DFT results

Crystal & Space group & System & Theory & Remark & Result & measured \\
\hline
PdGe$_{64}$ & R$\bar{3}$m, no. 166 & O in an interstitial position (O$_{\mathrm{i}}$) & the study of a defect (r2SCAN, against HSE06's band edges) & - & E$_{f}$(defect) at E$_{F}$ = (E$_{V}$ + E$_{C}$)/2 for the most favorable chemical potentials 0.97 eV; ΔE$_{f}$ of the interstitial (E$_{F}$ at mid-gap, μ of the pure element) -1.76 eV & - \\
PbFeO(BO$_{3}$) & Pnma, no. 62 & - & r2SCAN+rVV10 & - & incompressibility 76 GPa & - \\
(110) Ra$_{5}$Ga$_{6}$O$_{14}$ surface & Cmc2$_{1}$, no. 36 & - & r2SCAN & - & surface energy γ 0.69 J m⁻² & - \\
V3SiN & Cmcm & - & r2SCAN+rVV10 & - & magnetization M 0.00 Bohr magnetons per atom & - \\
TiTaAlC & P$\bar{3}$m1, no. 164 & - & r2SCAN & - & magnetization M 0.00 Bohr magnetons per atom & - \\
Ga$_{2}$AlAs$_{3}$ & I$\bar{4}$m2, no. 119 & - & r2SCAN+rVV10 & - & density ρ 4.80 g/cm³; E$_{hull}$ (compound itself excluded from the hull) 3 meV atom⁻¹; atomisation energy per atom 3.66 eV atom⁻¹ & - \\
trimagnesium dinitride & Ia$\bar{3}$, no. 206 & nonmagnetic calculation & r2SCAN+rVV10 & - & cell volume per atom 12.2 A^3/atom & - \\
Ag$_{16}$ScB$_{15}$Se$_{32}$ & I$\bar{4}$, no. 82 & - & r2SCANh & - & computed band gap E$_{g}$ 2.60 eV & - \\
Mg$_{7}$Cd$_{16}$Zn$_{8}$WSe$_{32}$ & P1, no. 1 & - & r2SCAN+rVV10 & - & density ρ 5.16 g/cm³; E$_{hull}$ (compound itself excluded from the hull) 76 meV atom⁻¹; atomisation energy per atom 3.05 eV atom⁻¹; D(E$_{F}$) 0.00 per eV per atom & - \\
MgBeO$_{2}$ & I$\bar{4}$2d, no. 122 & - & r2SCAN & - & self-trapped hole level depth 2.85 eV; self-trapping energy E$_{ST}$ of a hole 0.85 eV & - \\
HoSbTe$_{3}$ & R3m, no. 160 & - & r2SCAN+rVV10 & 4f levels left out & computed band gap E$_{g}$ 0.92 eV & - \\
Mg$_{7}$Mn(O$_{2}$)$_{8}$ & R$\bar{3}$, no. 148 & - & r2SCAN & - & incompressibility 142 GPa & - \\
(210) CsCl-type thallium monoiodide surface & - & - & r2SCAN+rVV10 & - & surface energy γ 0.28 J m⁻² & - \\
(11$\bar{2}$0) Cu$_{2}$InGaO$_{4}$ surface & P$\bar{3}$m1, no. 164 & - & r2SCAN & - & surface energy γ 0.86 J m⁻² & - \\
AgAlGeSe$_{4}$ & I$\bar{4}$, no. 82 & - & DD-r2SCANH with spin-orbit coupling & - & computed band gap E$_{g}$ 2.63 eV & AgAlGeSe4 (phase not stated): band gap 2.02 eV \\
LiNbO3-type LiUO$_{3}$ & - & - & r2SCAN+U & - & density ρ 7.60 g/cm³; E$_{hull}$ (compound itself excluded from the hull) -34 meV atom⁻¹ & - \\
magnesium telluride & F$\bar{4}$3m, no. 216 & - & r2SCAN+rVV10 & - & incompressibility 39 GPa & - \\
SnWO4 & Pnna & - & HSE06 & - & computed smallest direct band-gap energy E$_{g}$,dir 1.95 eV; computed band gap including spin-orbit coupling 1.83 eV & band gap 1.7 eV (α (orthorhombic), indirect, approximate); SnWO4 (β (cubic), P213): band gap 2.7 eV (direct, approximate) \\
ScCrGe2 & Pbam & - & r2SCAN+rVV10 & - & maximum atomic magnetic moment μ$_{max}$ 2.69 μ_B; μ$_{0M}$ 0.00 T; absolute value of the spin polarization at E$_{F}$ 0.00 %; energy gain of the FM state over the most stable alternative spin configuration -123 meV per magnetic atom & - \\
Zn$_{2}$GeTe$_{4}$ & I$\bar{4}$2m, no. 121 & - & r2SCAN+rVV10 & - & cell volume per atom 30.3 A^3/atom & - \\
Hf$_{2}$VAl$_{3}$ & R$\bar{3}$m, no. 166 & - & r2SCAN & - & maximum atomic magnetic moment μ$_{max}$ 1.91 μ_B; μ$_{0M}$ 0.00 T; absolute value of the spin polarization at E$_{F}$ 0.00 %; energy gain of the FM state over the most stable alternative spin configuration -292 meV per magnetic atom & - \\
(10$\bar{1}$0) Cd$_{2}$Ti$_{3}$O$_{8}$ surface & P6$_{3}$mc, no. 186 & - & r2SCAN & - & surface energy γ 0.96 J m⁻² & - \\
(11$\bar{2}$2) SnTe$_{5}$ surface & P$\bar{3}$m1, no. 164 & - & r2SCAN+rVV10 & - & surface energy γ 0.37 J m⁻² & - \\
Al$_{2}$SiTe & I$\bar{4}$2d, no. 122 & - & HSE06 & - & valence-band N$_{v}$*K* at the HSE06 level 0.8; HSE06 hole effective mass along the lightest direction 0.46 m₀; HSE06-calculated hole mass m$_{h}$ along the highest-mass direction 0.63 m₀; smallest HSE06 direct gap between the top two valence bands near the band edge 0.08 eV; assured hole Fermi surface complexity factor (HSE06) 0.8; assured HSE06 hole DOS effective mass 0.44 m₀ & - \\
Ti$_{6}$Pt$_{7}$Al$_{16}$ & Fm$\bar{3}$m, no. 225 & - & r2SCAN & - & formation energy per atom -0.88 eV atom⁻¹ & - \\
(100) Ta$_{4}$N$_{5}$ surface & I4/m, no. 87 & - & PBEsol & - & work function φ 3.83 eV & - \\
Nb$_{3}$SbTe$_{3}$ & P6$_{3}$/m, no. 176 & - & r2SCAN+rVV10 & - & cell volume per atom 25.6 A^3/atom & - \\
Zn$_{16}$CO$_{15}$ & Cm, no. 8 & - & B3LYP & - & cell volume per atom 12.4 A^3/atom & - \\
InGe$_{2}$SbTe$_{5}$ & P3m1, no. 156 & - & r2SCAN+rVV10 & - & density ρ 6.32 g/cm³; E$_{hull}$ (compound itself excluded from the hull) 44 meV atom⁻¹; atomisation energy per atom 3.05 eV atom⁻¹; D(E$_{F}$) 0.07 per eV per atom & InGe2SbTe5 (trigonal, P-3m1): density 6.4356 g/cm³ (X-ray density from lattice parameters) \\
(10$\bar{1}$) Ta$_{2}$S$_{3}$ surface & P2$_{1}$/m, no. 11 & - & r2SCAN & - & r²SCAN adsorption energy E$_{ads}$ of molecularly adsorbed H$_{2}$O -0.81 eV & - \\
Sc$_{5}$SbTe$_{4}$ & I4/m, no. 87 & - & r2SCAN & - & shear modulus μ 34 GPa; Young's modulus (Y) 87 GPa & - \\
(031) Ti$_{5}$Ir surface & Cmmm, no. 65 & - & r2SCAN & - & surface energy γ 2.08 J m⁻² & - \\